We ran PET-OMat-S (machine-learned potential) on β-iron monoboride (Pnma) ((001) in-plane biaxial strain of +0.8%) and found that its strain energy is 1.399 meV per atom and its half-trace of the in-plane stress tensor (compression negative) is 3.476 GPa. We ran PET-OMat-S (machine-learned potential) on ZrNbN2 (P4/mmm) (-4.5% biaxial strain in the (001) plane) and found that its strain energy is 104.7 meV per atom and its half-trace of the in-plane stress tensor (compression negative) is -36.60 GPa. We ran PET-OMat-S (machine-learned potential) on ZrTiGe₂Si₂ (F222) ((001) in-plane biaxial strain of +1.5%) and found that its strain energy is 5.049 meV per atom and its half-trace of the in-plane stress tensor (compression negative) is 3.209 GPa. When Cd₅ZnS₃Se₃ (P3m1) ((0001) in-plane biaxial strain of -0.5%) is calculated with PBE+D4, the strain energy is 0.333 meV per atom and the half-trace of the in-plane stress tensor (compression negative) is -0.418 GPa. We ran MACE-MPA-0 (machine-learned potential) on Ge₃Sb₂Se₃Te₃ (C2/m) ((001) in-plane biaxial strain of +0.8%) and found that its strain energy is 0.952 meV per atom and its half-trace of the in-plane stress tensor (compression negative) is 0.678 GPa. We ran PBEsol on tetragonal perovskite barium titanate ((001) in-plane biaxial strain of +2%) and found that its strain energy is 9.032 meV per atom and its half-trace of the in-plane stress tensor (compression negative) is 5.770 GPa. We ran LDA on CdCl2 (R-3m) (+1% biaxial strain in the (0001) plane) and found that its strain energy is 1.006 meV per atom and its half-trace of the in-plane stress tensor (compression negative) is 0.681 GPa. When a 2D sheet of iron(II) iodide (uniaxial ε = +2% along the shortest lattice translation) is calculated with SevenNet-l3i5 (machine-learned potential), the strain energy is 0.000 meV per atom and the uniaxial stress as force per unit width (positive for tension) is -0.001 N/m. When WMoN2 (P3m1) (-1.5% biaxial strain in the (10-10) plane) is calculated with LDA, the strain energy is 7.657 meV per atom and the half-trace of the in-plane stress tensor (compression negative) is -6.646 GPa. When Fe₃NiO₄ (Pmmm) ((001) in-plane biaxial strain of -1%) is calculated with PET-OMat-S (machine-learned potential), the strain energy is 1.365 meV per atom and the half-trace of the in-plane stress tensor (compression negative) is -2.172 GPa. We ran PET-MAD-S 1.6 (machine-learned potential) on Hf2Ti3N5 (C2/m) (-1% biaxial strain in the (001) plane) and found that its strain energy is 3.354 meV per atom and its half-trace of the in-plane stress tensor (compression negative) is -5.168 GPa. We ran PBEsol on W3Mo (P2/m) (+1.5% shear strain between [001] and [010]) and found that its strain energy is 1.730 meV per atom and its shear stress τ is 2.256 GPa. We ran AM05 on VCoSi (F4̄3m) (uniaxially strained by +2% along [001]) and found that its strain energy is 4.225 meV per atom and its uniaxial stress (+ tensile, − compressive) is 5.181 GPa. We ran PET-MAD-S 1.6 (machine-learned potential) on LuCu₄Al₈ (I4/mmm) (+1% biaxial strain parallel to (001), zero out-of-plane strain) and found that its strain energy is 2.166 meV per atom and its half-trace of the in-plane stress tensor (compression negative) is 2.315 GPa. We ran PET-MAD-S 1.6 (machine-learned potential) on α-quartz silica (+2.4% biaxial strain parallel to (0001), zero out-of-plane strain) and found that its strain energy is 4.266 meV per atom and its half-trace of the in-plane stress tensor (compression negative) is 2.142 GPa. We ran LAK on ordered Mg₀.₅Zn₀.₅Te (P3m1) (+4.5% biaxial strain parallel to (112̄0), zero out-of-plane strain) and found that its strain energy is 36.88 meV per atom and its half-trace of the in-plane stress tensor (compression negative) is 3.624 GPa.